{"formula": "gas-phase reaction IrH(PF3)4 + NH3 → Ir(NH2)(PF3)4 + H2", "xc": "CCSD(T)//PBE0-D3(BJ)", "remark": "not checked against measurements; a species has a lower, rearranged form", "reaction enthalpy ΔH_r at T = 298 K [kJ/mol]": 124.0}
{"formula": "gas-phase protolysis IrCp(CO)2 + HI → IrI(CO)2 + CpH", "xc": "PBE0-D3(BJ)//ωB97X-D3(BJ)", "remark": "the same calculation in ωB97M-V missed its lab check on transition metals' reaction enthalpies", "enthalpy change of the reaction at 298 K [kJ/mol]": 73.7}
{"formula": "gas-phase reaction Ru(C2H5)Cp(CO) + cyclo[NHSiH2NHSiH2] → RuH(cyclo[NSiH2NHSiH2])(C2H5)Cp(CO)", "case": "second reactant: a molecular model of a silazane ring of two Si; surface modeled: silicon nitride", "xc": "PW6B95-D3(BJ)//ωB97X-D3(BJ)", "remark": "not checked against measurements; a structure keeps a stray imaginary mode; a species has a lower, rearranged form", "enthalpy change of the reaction at 298 K [kJ/mol]": 55.5}
{"formula": "gas-phase ligand exchange between GeH4 and SiH3N(CH3)2 to form GeH3N(CH3)2 and SiH4", "xc": "PW6B95-D3(BJ)//ωB97X-D3(BJ)", "remark": "not checked against measurements", "enthalpy change of the reaction at 298 K [kJ/mol]": 46.6}